When Mg2TiO4 (P-3m1) is calculated with PBEsol+DMFT, the max. long-lived d moment (PM state) is 0.000 μ_B and the largest unscreened (instantaneous) d-shell local moment is 1.223 μ_B.

When BeCd2SeTe2 (P3m1) is calculated with PET-OMAD-S (machine-learned potential) (remark: without LO-TO splitting), the highest optical phonon frequency at Γ is 471 cm^-1.